DFT results

[DFT-PBEsol] HfCu₂In (#225), (110) surface plane, 8.9 Å thick film: vacuum work function = 4.59 eV
[DFT-PBEsol] HfTaMn₂ (#123), (110) surface plane, 6.5 Å thick film: DOS spin polarization near EF = -43.99 %
[SevenNet-0+D3(BJ) (machine-learned potential)] TiS₂ (#87), V_{S}× (site 2 of 2), S-rich environment, 36 atoms per supercell: formation energy E_f = 1.93 eV
[DFT-PBEsol] Ti5AlSb2 (C2/c), neutral Ti-on-Al antisite, 32-atom cell, from the pure elements: formation energy E_f = 1.83 eV
[MACE-MPA-0 (machine-learned potential)] CaBiSbO₆ (#149): GH = 43.70 GPa, Young's modulus E in the Hill approximation = 113.1 GPa, ω_max(Γ) of the simulation cell = 601.3 cm^-1, mixing energy relative to CaBi₂O₆ and CaSb₂O₆ in the P3̄1m structure = 7.219 meV per atom, VRH Poisson's ratio = 0.294, speed of sound (longitudinal, polycrystalline) = 5.042 km/s
[r2SCAN+D4] Cd2HgZn3S6 (P3m1), neutral Cd vacancy (site 1 of 2), 36-atom cell, from the pure elements (remark: doubtful): formation energy E_f = 4.08 eV
[PET-MAD-S 1.6 (machine-learned potential)] Hf₃Ti₂In₃ (#193): elastic modulus C44 = 36.46 GPa, VRH Poisson's ratio = 0.337
[MS-PBEl] MgY₃Ag₄ (#123), Sc_{Y} (site 3 of 3), 1/12 substitution: density of states within about 0.4 eV of the Fermi energy = 0.677 states/eV per atom
[hybrid DFT (HSE06)] Ni₂Ge (#194), Ta_{Ge}, Ta doping level: 25%: density of states within about 0.4 eV of the Fermi energy = 0.422 states/eV per atom
[DFT (r2SCAN)] Sc4Se3S (Cmmm): unit-cell parameter a = 7.664 angstrom, lattice constant b = 10.82 angstrom, c = 3.806 angstrom
[r2SCAN+rVV10] orthorhombic CuGeO₃, Pb_{Ge}, 1/8 substitution (remark: not the ground state; doubtful: it includes the strain energy of another functional's geometry): substitution energy E_sub = 3.49 eV
[DFT (r2SCAN)] Au₁₂Ge (#204), Cu_{Au}, Cu doping level: 4.17%: unit-cell parameter a = 7.719 angstrom, avg. dopant–NN distance (11 neighbors) = 2.816 angstrom, change in average atomic volume = -1.133 %